Q: What does DFT-PBEsol give for K<sub>3</sub>C<sub>4</sub>S (R-3m, No. 166) (wavelength: 1064, thickness: 10)?
A: The a* is 1, the CIE b* is -13, the CIELAB chroma C*<sub>ab</sub> is 13, the solar absorptance α<sub>s</sub> (flat surface) is 68 %, the visible light transmission (VLT) at 10 nm film thickness is 91 % and the energy width of the hyperbolic regime is 0.39 eV.

Task: estimate the DFT-r2SCAN result for NaAg3Ni2O6 (R-3c).
Answer: volume per atom 11 Å3/atom